Computed values

Compound; Functional; Remark; κ_min (Cahill-Pohl, 300 K) [W m-1 K-1]; High-temperature minimum thermal conductivity (Cahill model) [W m-1 K-1]; Longitudinal wave velocity [km/s]; Transverse sound velocity [km/s]
melt-quenched amorphous Hf31.8Si4.8O43.7N19.7; r2SCAN+rVV10; a learned potential made the glass; 0.96; 1.1; 4.99; 2.63